First-principles data

| formula | system | method | remark | log10 of the forward rate constant in s⁻¹ (200 °C) | log10 of the forward rate constant in s⁻¹ (300 °C) | log10 of the forward rate constant in s⁻¹ (400 °C) |
|---|---|---|---|---|---|---|
| reaction Co(tmeda)Cl2* → Co(tmeda)Cl* + Cl* on Co/Si-terminated CoSi(100) precovered with 5.1 CH3 per nm² | 1.56 nm² cell, tmeda: tetramethylethylenediamine | harmonic transition-state theory on r²SCAN+rVV10//rev-vdW-DF2 | the same calculation in rev-vdW-DF2 missed its lab check on clean surfaces' barriers; the energy of spin polarization is rev-vdW-DF2's; the barrier may be too high, as the path starts above the reactants' lowest state; the slab's lower magnetic state isn't used; may be too fast, as any rise to the separated fragments isn't counted; may be off by tenths of an eV, from the treatment of spin | 1.0 | 3.0 | 4.3 |